DFT results

Q: What does LDA give for NiAs-type SnCu (space group P63/mmc)?
A: The density of states within about 0.2 eV of the Fermi level is 0.320 states/eV per atom and the mean Fermi velocity is 11.68 10⁵ m/s.

Task: estimate the PBE result for a (010) slab of In2 Sn1 (space group C2/m) (6.7 Å film).
Answer: density of states within about 0.2 eV of the Fermi level 0.509 states/eV per atom

Task: estimate the PBE result for Pt1 Se1 Te1 (space group P3m1).
Answer: density of states within about 0.2 eV of the Fermi level 0.321 states/eV per atom

Q: What does PBE+D2 give for a (10-10) film of NiTe (about 14 Å thick)?
A: The density of states within about 0.2 eV of the Fermi level is 0.614 states/eV per atom.

Q: What does vdW-DF-cx give for TiSnS4 (space group P2/m)?
A: The density of states within about 0.2 eV of the Fermi level is 0.171 states/eV per atom.

Task: estimate the SCC-DFTB (tight binding) result for the (001) surface of Ag (space group Fm-3m) (6.2 Å film).
Answer: density of states within about 0.2 eV of the Fermi level 0.428 states/eV per atom

Task: estimate the r²SCAN result for a (010) slab of Al6 Hf1 Nb1 (space group C2/m) (9.7 Å film).
Answer: density of states within about 0.2 eV of the Fermi level 0.478 states/eV per atom

Task: estimate the PBE result for the (110) surface of Zr2CO (space group P4/mmm) (4.6 Å film).
Answer: density of states within about 0.2 eV of the Fermi level 0.486 states/eV per atom

Q: What does optB86b-vdW give for a 2D sheet of Mo1 S2 Te2 W1 (space group Pm) (2 layers)?
A: The density of states within about 0.2 eV of the Fermi level is 0.256 states/eV per atom.

Task: estimate the PBEsol result for the (111) surface of Au3Zn (space group Pm-3m) (9.3 Å film) (remark: doubtful: the k-mesh, or the interpolation on it, may be too coarse).
Answer: density of states within about 0.2 eV of the Fermi level 0.228 states/eV per atom

Task: estimate the r²SCAN result for the (0001) surface of rhombohedral Bi (space group R-3m) (7.8 Å film).
Answer: density of states within about 0.2 eV of the Fermi level 0.144 states/eV per atom

Task: estimate the LDA result for a 2D sheet of Pt3 S1 Se2 Te3 (space group P3m1) (2 layers) (remark: doubtful).
Answer: density of states within about 0.2 eV of the Fermi level 0.311 states/eV per atom